Computed values

compound, symmetry, case, theory, remark, result
cubic BIr3Sc, Pm-3m, r2SCAN structure, PBEsol + Boltzmann transport with a constant mean free path, the same calculation in r2SCAN missed its lab check, n_H(295 K) from the magnitude of the mean Hall coefficient 13.5 ×10²² cm⁻³; Hall mobility per nanometre of carrier mean free path (T = 295 K) 0.334 cm² V⁻¹ s⁻¹
gas-phase dissociative electron attachment e⁻ + GeMe(OH) → GeMe + OH⁻, -, -, r2SCAN-D4//ωB97X-D3(BJ), not checked against measurements, 0 K thermochemical limit for the reaction 2.71 eV
"adsorption system of N2 on hydroxylated ZrO2(-111) (monoclinic phase), 4.5 bridging OH nm^-2", -, "coverage 0.75 per nm², intact", rev-vdW-DF2//r2SCAN+rVV10, not checked against measurements, "E_slab+ads − E_slab − E_ads,free -0.27 eV"
amorphous indium gallium zinc oxide with an atomic ratio of In:Ga:Zn = 3:1:1, -, "Zn atom (neighbours O at 1.97, 1.97, 1.99 and 2.11 Å; nearest metal In at 3.09 Å), defect-free, quenched sample 3", LAK ΔSCF on r2SCAN geometries, not checked against measurements; a learned potential made the glass, "Zn 2p chemical shift in binding energy, referenced to the average of all Zn sites in the defect-free film -0.02 eV"
decomposition of surface-bound CH4 to surface-bound CH3 and hydrogen adatom on Ru(10-11), -, -, harmonic transition-state theory on optB88-vdW//rev-vdW-DF2, the same calculation in rev-vdW-DF2 missed its lab check on barriers, log10 k_fwd (s⁻¹) at 200 °C 6.1; log10 k_fwd (s⁻¹) at 300 °C 7.1; log10 k_fwd (s⁻¹) at 400 °C 7.7; log10 of the reverse reaction rate per site in s⁻¹ at unit coverages and 300 °C 4.0; log10 of the probability of reaction per surface impingement from the gas at 300 °C -4.4
Si(100)-2×1 with the dangling bond of every dimer atom saturated by one H, -, "etch step (*Si)2(*SiH)SiH + HCl(g) → (*Si)2SiHCl + *SiH2 (HCl breaking the Si-Si dimer bond; doped with As; As in place of a subsurface Si, two bonds from the site), 1.18 nm² cell", r2SCAN+rVV10, "a state is metallic, and so sensitive to the k-mesh; for very heavy doping, and the dopant's effect is uncertain by about 0.1 eV", "Δμ_z per cell (surface with adsorbed products − initial surface, z pointing out of the surface) -0.11 e Å"
gaseous Zr(NEt2), -, name: (diethylamido)zirconium, CCSD(T)//ωB97X-D3(BJ), not checked against measurements; a ground state's spin is unsure, vertical ionisation energy (VIE) 5.84 eV; adiabatic ionisation energy to the rearranged cation 5.69 eV; E(neutral) − E(anion) with both at the neutral equilibrium geometry 0.29 eV; adiabatic EA 0.42 eV
Si0.5Ge0.5(100)-(2×1) with one H per dimer atom, -, "etch step H(g) → H (on the site's own Si), with the surface's Ge-Si (the named bond) parted (the first reaction of H• near the Si-Ge back bond of (*Ge)2SiH2; once the site has reacted with 1 H2), at a site where one Si atom starts bonded to H at 1.49, H at 1.49, Ge at 2.38, Ge at 2.38 Å, 1.22 nm² cell", HSE06-D3(BJ)//r2SCAN+rVV10, not checked against measurements; one random arrangement of the alloy, reaction energy from the separated reactants to the product -1.16 eV
trigonal CW2, P-31m, "nickel impurity atoms dissolved, rich limits set by the pure elements or spontaneous vacancies, ignoring other compounds", PBEsol on r2SCAN geometries, the same calculation in r2SCAN missed its lab check, "equilibrium activation energy for diffusion by the W vacancy mechanism, relative to its most stable site (W-rich limit) 4.41 eV; Q (V_W mechanism, equilibrium, C-rich, from the most stable site) 4.31 eV"
ZrFCl⁺ formation from gas-phase ZrFCl2 (e⁻ + ZrFCl2 → ZrFCl⁺ + Cl + 2e⁻), -, -, CCSD(T)//ωB97X-D3(BJ), not checked against measurements, 0 K thermochemical limit for the reaction 12.59 eV
a-Al2O3 slab with 7.2 surface OH per nm², -, "reaction O-H* + HfCl4 → O-HfCl3* + HCl at a full inhibitor layer of butylphosphonic acid (bound by BuPO3H2 + OH* → PC4H10O3* + H2O; 5.4 per nm²), less one molecule per cell,, 1.11 nm² cell", ωB97M-V//r2SCAN+rVV10, not checked against measurements; one patch of a glass that a learned potential made; the reference layer relaxed to a lower form; the slab has a lower form, reaction energy from the separated reactants to the separated products -0.01 eV
aqueous-phase scission of the gallium–arsenic bond in Ga(OH)2(H2O)-AsH2 (a molecular model for GaAs) by H3PO4, -, "6 further explicit waters, etchant at 1 mol/L, a path on which the metal first binds the new group", ωB97M-V/SMD//B3LYP-D4, this method missed its lab check; a structure keeps a stray imaginary mode; includes the metal's uptake of water; the metal may hold too few waters, electronic energy of the product complex relative to the isolated reactants -85.7 kJ/mol
"Hf0.5Zr0.5O2 (polar orthorhombic, No. 29) doped with Lu and Ta on 3.12% and 3.12% of the cation sites respectively", -, "stress-free, one quasi-random Hf15Zr15LuTaO64 cell, single domain, axis 1 the long one and 3 along the polarization as counted from fluorite", HSE06, not checked against measurements, second-order elastic constant C11 357 GPa; second-order elastic constant C22 410 GPa; second-order elastic constant C33 401 GPa; second-order elastic constant C23 131 GPa; second-order elastic constant C13 101 GPa; second-order elastic constant C12 136 GPa
α-cristobalite SiO2(101) with a single-silanol density of 4.9 nm⁻², -, "band of the O-H stretch of weakly hydrogen-bonded OH bonded to Si (the lower in wavenumber of 2 such; one mode per cell) at the reacting site after the step O-H* + MoOCl4 → O-MoOCl3* + HCl, 1.6 nm² cell", PBEsol, not checked against measurements; the product may have lower forms, IR intensity per cell from the dynamic dipole normal to the surface 190 km/mol
single gas-phase pair of neutral Cd and La atoms, -, "lowest electronic state found, relative to the separate atoms", scalar-relativistic LDA, not checked against measurements, pair potential V(r) at r = 0.8 Å 718.1 eV; pair potential V(r) at r = 0.9 Å 448.7 eV; pair potential V(r) at r = 1 Å 280.4 eV; pair potential V(r) at r = 1.1 Å 178.2 eV; pair potential V(r) at r = 1.2 Å 116.0 eV; pair potential V(r) at r = 1.3 Å 77.35 eV
interstitial oxygen in amorphous indium gallium zinc oxide (In:Ga:Zn = 1:1:2), -, "at a site where it rests at charge 0 as a peroxide ion, with O bonded to Ga at 1.89 Å, Ga at 1.97 Å, and O bonded to Zn at 2.10 Å, In at 2.14 Å", DD-PBE0, "a learned potential made the glass; not checked against measurements, and a related check on crystals missed; one site in one model; includes a lasting rearrangement of the glass", E_CBM - E(0/−2) 1.51 eV; E(0/−2) - E_VBM 2.06 eV
"unsaturated bond on a Si atom bonded to three N atoms, close to the interface of Si3N4 on the polar faces of GaN", -, "5.1 Å into the amorphous Si3N4 from interface 2, the N face, (000-1), of GaN against Si3N4, total charge 0, reaction: Si• + NH3 → Si-NH2 + H", HSE06 + transition-state theory with a kT/h prefactor, "one path at one site in one model; the bonds that change differ from those named; the released atom ends up bonded, not free; a carrier stays in the bands, so the reacting atoms have another charge; not checked against measurements", "common logarithm of the forward rate coefficient in s⁻¹, with zero-point correction, at 125 °C 5.2; common logarithm of the forward rate coefficient in s⁻¹, with zero-point correction, at 400 °C 8.6; common logarithm of the zero-point-corrected back-reaction rate in s⁻¹ at 125 °C 5.3; common logarithm of the zero-point-corrected back-reaction rate in s⁻¹ at 400 °C 8.6"
gas-phase reaction LiMe → Li + Me, -, -, a collision-limit estimate on ωB97M(2)//PBE0-D3(BJ), not checked against measurements, log10 of an upper bound on the high-pressure rate constant in s⁻¹ at 200 °C -6.2; log10 of an upper bound on the high-pressure rate constant in s⁻¹ at 300 °C -2.4; log10 of an upper bound on the high-pressure rate constant in s⁻¹ at 400 °C 0.3
gaseous CoCl2(NH3), -, name: amminedichlorocobalt, ωB97X-D3(BJ), -, center-to-ligand Co-Cl separation 2.156 Å; r(Co-N) 2.090 Å; bond angle ∠(Cl–Co–Cl) 154 °; minimum Cl-Co-N angle 101 °; largest Cl–Co–N bond angle 105 °
wurtzite AlN, -, "Mg_Al–O_N complex, in its lowest form at each charge", HSEsol, not checked against measurements, "V_rel (q = 0) 2.9 Å^3; biaxial strain coefficient of the formation energy, (001) plane, tensile strain positive, charge state q = 0 -81 meV/%; strain derivative of the defect formation energy for uniaxial stress along [100] (tensile strain positive), charge state 0, minimum over defect orientations -31 meV/%; dE_f/dε for uniaxial stress ∥ [100] (ε > 0 in tension, q = 0, max. over orientations) -23 meV/%"
C at the Σ9 (111)/(-1-15)[1-10] asymmetric tilt grain boundary in fcc Cu, -, 1.0 solute atoms per nm², r2SCAN, this method missed its lab check; a lower structure may exist, "minimum segregation energy over all sites, relative to the most stable bulk Cu site (negative if bound) -0.67 eV"
bond-breaking step that turns adsorbed CH3CH2CH2 into adsorbed CH3CH2CH plus hydrogen adatom on Al/Sc-terminated Al3Sc(111), -, -, rev-vdW-DF2, -, "breaking C-H bond distance at the TS 1.60 Å; transition-state imaginary-mode wavenumber with immobile slab atoms, sign dropped 1118 1/cm; Bader charge on the adsorbate in the transition state (net) -1.44 e; E_ZPE(TS) − E_ZPE(IS) -0.17 eV"
"Si-terminated fluorite NiSi2(111) with a flat, clean surface", -, "cut with its top layer 1.55 Å above the next (Si) layer, primitive surface cell", r2SCAN, -, Δd_12/d_12 -21.1 %
gas-phase dissociation Sn(tBu)(NMe2) → Sn(tBu) + NMe2, -, -, ωB97M-V//ωB97X-D3(BJ), not checked against measurements, bond dissociation energy at 0 K 2.62 eV